Calculated properties

We ran r²SCAN ΔSCF on r²SCAN+rVV10 geometries on an N atom (in C12H34N4Zr; bonded to H, 2 C and Zr) of reacted Zr(NEtMe)4 (turned into C12H34N4Zr (with H2 from the slab, on O)) on α-cristobalite SiO2(101) with 4.9 Q³ silanols/nm² (coverage 0.61 per nm²) (remark: its lab check passed, but had no case like this; other products may be lower) and found that its N 1s XPS peak position on a binding-energy scale zeroed at the adsorbate-free surface's vacuum level and calibrated with one measured line is 405.67 eV.
When a surface N atom (bonded to H and Si, and to Zr of the adsorbate; donating an H bond to N; level with the adsorbate-free surface's top heavy atom) beside the adsorbed product of the step N-Zr(C5H5)(NMe2)2* + NH3 → N-Zr(C5H5)(NH2)(NMe2)* + HNMe2 (earlier: ZrCp(NMe2)3 binds at N-H and loses NMe2 as HNMe2) on β-Si3N4(0001) with 6.0 NH2 and 6.0 NH per nm² (coverage 0.67 per nm²) is calculated with r²SCAN ΔSCF on r²SCAN+rVV10 geometries (remark: its lab check passed, but had no case like this; the product may have lower forms), the N 1s XPS peak position on a binding-energy scale zeroed at the adsorbate-free surface's vacuum level and calibrated with one measured line is 400.28 eV, the N 1s CLS relative to the substrate component is -0.14 eV, the N 1s CLS in the initial-state approximation, relative to the substrate peak is -0.07 eV and the final-state component of the N 1s CLS (referenced to the substrate line) is -0.07 eV.